Li(NH3)I (space group Cmc2_1) by vdW-DF-cx → formation energy -0.7 eV/atom
RbNa2BN2 (space group I4/mmm) by DFT (r2SCAN) → formation energy -0.6 eV/atom
CaNiSb (space group F-43m) by r2SCAN+rVV10 → formation energy -0.6 eV/atom
MgGaAlSe4 (space group I-4) by r2SCAN+rVV10 → formation energy -1.0 eV/atom
Hf(BO3)F (space group Pmma) by hybrid DFT (HSE06) → formation energy -3.2 eV/atom
Cs2HgCl4 (cesium tetrachloromercurate) (space group Pnma) by r2SCAN+rVV10 → formation energy -1.7 eV/atom
PbCuAsO4 (space group P-1) by DFT (r2SCAN) → formation energy -1.2 eV/atom
LiGaTeS (space group Pna2_1) by DFT (r2SCAN) → formation energy -0.9 eV/atom
ThIrSb (space group P63mc) by DFT (r2SCAN) → formation energy -1.0 eV/atom
CsI2F3 (space group Cmcm) by r2SCAN+rVV10 → formation energy -1.6 eV/atom
Rb2I6BrCl (space group P1) by r2SCAN+rVV10 → formation energy -0.8 eV/atom
MgCuAu2 (space group Fm-3m) by DFT (r2SCAN) → formation energy -0.3 eV/atom
Ca3Zn3Te2O12 (space group Ia-3d) by DFT (r2SCAN) → formation energy -2.1 eV/atom
SrLaNi4P4 (space group Cmmm) by DFT (r2SCAN) → formation energy -1.0 eV/atom
Sr2PdGa3 (space group P-6m2) by DFT (PBEsol) → formation energy -0.6 eV/atom
PdPS (palladium phosphide sulfide) (space group P2_1/c) by DFT (r2SCAN) → formation energy -0.5 eV/atom